First-principles data

compound, space group, case, functional, remark, result
C, Fd3̄m, "Al_C–Cᵢ complex, charge 0, spin 1/2, about C1 symmetry, nucleus: C with 4 C at 1.52 to 1.56 Å, 2.26 Å from the atom with the most spin", DD-PBE0 on HSE06 geometries, -, ¹³C Fermi contact term a 39.4 MHz; dipolar ¹³C hyperfine coupling constant T (A∥ = a_iso + 2T) 3.92 MHz; integrated spin magnetization in the atom's Voronoi volume 0.034 electrons
4H-SiC, -, "Mg_Si–N_C complex, 4H polytype, charge +1, spin 1, on the hexagonal site of C and the quasi-cubic site of Si, about Cs symmetry, nucleus: C with 3 Si at 1.85 to 1.86 Å and 1 Mg at 2.14 Å, 3.4 Å from the atom with the most spin", r2SCAN on HSE06 geometries, in a test radical the isotropic part was over 25% off the all-electron value, ¹³C Fermi contact term a 24.2 MHz; dipolar ¹³C hyperfine coupling constant T (A∥ = a_iso + 2T) 14.6 MHz